{"formula": "NaH3O2", "sg": "Pbca", "case": "neutral Na vacancy, 48-atom cell", "xc": "rVV10", "remark": "doubtful: differences from other cells or methods may come from unequal k-meshes, smearings or other settings", "maximum spin magnetic moment on a single atom [μB]": 0.137}
{"formula": "CoNi5Pd2", "sg": "C2/m", "xc": "hybrid DFT (HSE06)", "maximum spin magnetic moment on a single atom [μB]": 2.093}
{"formula": "InNiO3", "sg": "R3c", "case": "cadmium incorporated on the nickel sublattice (Cd_Ni), 1/8 substitution", "xc": "DFT (r2SCAN)", "maximum spin magnetic moment on a single atom [μB]": 1.410}
{"formula": "MgCu2O3", "sg": "Pmmn", "case": "Cr substituting for Cu, 1 in 16", "xc": "DFT (r2SCAN)", "maximum spin magnetic moment on a single atom [μB]": 2.503}